Calculations on F at the Σ5 symmetric tilt GB in bcc W with boundary plane (310) and tilt axis [001] (segregant areal density 1.26 nm^-2) with RPBE (remark: the same calculation in r2SCAN missed its lab check) yield a minimum segregation energy over all sites, relative to the most stable bulk W site (negative if bound) of -2.57 eV.